Computed values

formula & space group & case & functional & remark & result \\
\hline
Zn$_{2}$CdMgO$_{4}$ & I$\bar{4}$2m & electrons as charge carriers & HSE06 + spin-orbit coupling & - & thermopower at 600 K for a doping level of 1e+18 cm⁻³ -417 μV K⁻¹; thermopower at 600 K for a doping level of 1e+19 cm⁻³ -226 μV K⁻¹; thermopower at 600 K for a doping level of 1e+20 cm⁻³ -78 μV K⁻¹ \\
ZnCa$_{2}$PN & P2$_{1}$/m & electrons as charge carriers & r2SCAN + spin-orbit coupling & The undoped crystal's own electrons and holes change the coefficient by 10 μV/K or more up to 10¹⁸ per cm³ at 900 K, and the second set's often at heavier doping and lower temperature too. Those values hang on the gap, and on giving electrons and holes the same relaxation time. r2SCAN usually makes a gap too narrow. HSE06 gives these bands a gap of 1.69 eV & thermopower at 600 K for a doping level of 1e+18 cm⁻³ -710 μV K⁻¹; thermopower at 600 K for a doping level of 1e+19 cm⁻³ -512 μV K⁻¹; thermopower at 600 K for a doping level of 1e+20 cm⁻³ -316 μV K⁻¹; thermopower at 600 K for a doping level of 1e+21 cm⁻³ -135 μV K⁻¹ \\
barium peroxide (BaO$_{2}$) & Cmce & hole carriers & r2SCAN + spin-orbit coupling & The holes are so heavy that they may hop rather than move in bands, which the calculation assumes & thermopower at 600 K for a doping level of 1e+18 cm⁻³ 766 μV K⁻¹; thermopower at 600 K for a doping level of 1e+19 cm⁻³ 568 μV K⁻¹; thermopower at 600 K for a doping level of 1e+20 cm⁻³ 369 μV K⁻¹; thermopower at 600 K for a doping level of 1e+21 cm⁻³ 171 μV K⁻¹ \\
NbTaLi$_{2}$O$_{6}$ & R3 & electrons as charge carriers & r2SCAN + spin-orbit coupling & - & thermopower at 600 K for a doping level of 1e+18 cm⁻³ -804 μV K⁻¹; thermopower at 600 K for a doping level of 1e+19 cm⁻³ -606 μV K⁻¹; thermopower at 600 K for a doping level of 1e+20 cm⁻³ -408 μV K⁻¹; thermopower at 600 K for a doping level of 1e+21 cm⁻³ -215 μV K⁻¹ \\
Sn$_{4}$TeSe$_{2}$S & P2/m & hole carriers & r2SCAN + spin-orbit coupling & The undoped crystal's own electrons and holes change the coefficient by 10 μV/K or more up to 10¹⁹ per cm³ at 300 K, up to 10²⁰ at 600 K and up to 10²⁰ at 900 K, and the second set's often at heavier doping and lower temperature too. Those values, of which some even have their sign reversed, hang on the overlap, and on giving electrons and holes the same relaxation time. r2SCAN can close a real gap. HSE06 gives these bands no gap & thermopower at 600 K for a doping level of 1e+18 cm⁻³ -31 μV K⁻¹; thermopower at 600 K for a doping level of 1e+19 cm⁻³ -21 μV K⁻¹; thermopower at 600 K for a doping level of 1e+20 cm⁻³ 88 μV K⁻¹; thermopower at 600 K for a doping level of 1e+21 cm⁻³ 79 μV K⁻¹ \\
Mo$_{2}$CaSrO$_{8}$ & I$\bar{4}$m2 & hole carriers & r2SCAN + spin-orbit coupling & The holes are so heavy that they may hop rather than move in bands, which the calculation assumes & thermopower at 600 K for a doping level of 1e+18 cm⁻³ 882 μV K⁻¹; thermopower at 600 K for a doping level of 1e+19 cm⁻³ 684 μV K⁻¹; thermopower at 600 K for a doping level of 1e+20 cm⁻³ 485 μV K⁻¹; thermopower at 600 K for a doping level of 1e+21 cm⁻³ 288 μV K⁻¹ \\
Mg$_{3}$Si$_{2}$O$_{9}$H$_{4}$ & P31m & electrons as charge carriers & HSE06 + spin-orbit coupling & - & thermopower at 600 K for a doping level of 1e+18 cm⁻³ -496 μV K⁻¹; thermopower at 600 K for a doping level of 1e+19 cm⁻³ -300 μV K⁻¹; thermopower at 600 K for a doping level of 1e+20 cm⁻³ -126 μV K⁻¹ \\
Sr2AuP & P21/m & holes & r2SCAN + spin-orbit coupling & The undoped crystal's own electrons and holes change the coefficient by 10 μV/K or more up to 10¹⁹ per cm³ at 900 K, and the second set's often at heavier doping and lower temperature too. Those values hang on the gap, and on giving electrons and holes the same relaxation time. r2SCAN usually makes a gap too narrow. HSE06 gives these bands a gap of 1.18 eV & thermopower at 600 K for a doping level of 1e+18 cm⁻³ 704 μV K⁻¹; thermopower at 600 K for a doping level of 1e+19 cm⁻³ 506 μV K⁻¹; thermopower at 600 K for a doping level of 1e+20 cm⁻³ 315 μV K⁻¹; thermopower at 600 K for a doping level of 1e+21 cm⁻³ 154 μV K⁻¹ \\
CdBeSi$_{2}$As$_{4}$ & I$\bar{4}$ & hole carriers & r2SCAN + spin-orbit coupling & - & thermopower at 600 K for a doping level of 1e+18 cm⁻³ 578 μV K⁻¹; thermopower at 600 K for a doping level of 1e+19 cm⁻³ 385 μV K⁻¹; thermopower at 600 K for a doping level of 1e+20 cm⁻³ 218 μV K⁻¹; thermopower at 600 K for a doping level of 1e+21 cm⁻³ 104 μV K⁻¹ \\
InY$_{3}$O$_{6}$ & R$\bar{3}$ & electrons as charge carriers & r2SCAN + spin-orbit coupling & - & thermopower at 600 K for a doping level of 1e+18 cm⁻³ -487 μV K⁻¹; thermopower at 600 K for a doping level of 1e+19 cm⁻³ -292 μV K⁻¹; thermopower at 600 K for a doping level of 1e+20 cm⁻³ -120 μV K⁻¹ \\
antimony sulfide (Sb$_{2}$S$_{3}$) & P$\bar{1}$ & hole carriers & HSE06 + spin-orbit coupling & - & thermopower at 600 K for a doping level of 1e+18 cm⁻³ 650 μV K⁻¹; thermopower at 600 K for a doping level of 1e+19 cm⁻³ 452 μV K⁻¹; thermopower at 600 K for a doping level of 1e+20 cm⁻³ 257 μV K⁻¹; thermopower at 600 K for a doping level of 1e+21 cm⁻³ 96 μV K⁻¹ \\
NaNbSe2 & P63/mmc & holes & HSE06 + spin-orbit coupling & - & thermopower at 600 K for a doping level of 1e+18 cm⁻³ 595 μV K⁻¹; thermopower at 600 K for a doping level of 1e+19 cm⁻³ 398 μV K⁻¹; thermopower at 600 K for a doping level of 1e+20 cm⁻³ 214 μV K⁻¹; thermopower at 600 K for a doping level of 1e+21 cm⁻³ 74 μV K⁻¹ \\